Simulation summary

Within PBE, Ag6BSi2 in P-62m is found to have a density of 8.240 g/cm³, a mean distance to the nearest neighbour of 2.552 Å, a lattice constant a of 7.584 Å, a lattice constant c of 2.889 Å and a mean distance from the Ag site to its first shell of neighbours of 2.844 Å.
Ni2RhAl3 in P4/mmm was studied in PBE, where its density equals 6.612 g/cm³, its mean distance to the nearest neighbour equals 2.528 Å, its lattice constant a equals 2.930 Å, its lattice constant c equals 8.814 Å and its mean distance from the Ni site to its 8 nearest neighbours equals 2.516 Å.